First-principles data

formula, space group, case, method, remark, optical absorption of the free-standing film at λ = 589 nm [%], optical absorption of the free-standing film at λ = 193 nm [%]
(001) SiN2 surface, "Pa-3, cubic", 4.4 Å film, TASK, -, 0.000, 3.663
rock-salt KBr, Fm-3m, "(001) surface, 13.1 Å film", GW (G0W0 from r2SCAN), doubtful, 0.000, 0.000
(010) HfZn2O4 surface, "Pbam, orthorhombic", 14.4 Å film, PBEsol, -, 0.000, 22.83
HgPH3, P21/m, "sheet, 3 layers", r2SCAN+rVV10, -, 0.000, 12.58